First-principles data

r2SCAN run on reduced-density amorphous InGaZnO4 (ρ = 5.24 g cm⁻³), O atom (bonded to 1 In, 2 Ga and 1 Zn; 3.48 Å from the defect) at interstitial H (charge +1; as a hydroxyl; nearest metals Ga at 2.4 Å, Zn at 2.5 Å, In at 2.9 Å, Zn at 2.9 Å and Zn at 3.0 Å) (remark: such values missed their lab check; a learned potential made the glass; includes a lasting rearrangement of the glass) finished: ¹⁷O quadrupolar coupling constant C_Q = 2.68 MHz, quadrupolar asymmetry parameter η_Q = 0.40